First-principles data

Within RPBE//r2SCAN+rVV10, the reaction AlMe2Cl → AlMeCl* + Me* (dissociative adsorption) on bare monoclinic HfO2(-111) (1.31 nm² cell) (remark: not checked against measurements) is found to have an adsorption energy before reaction (negative if bound) of -1.33 eV and a reaction energy (from the separated reactants to the product, at the best site found) of -0.89 eV.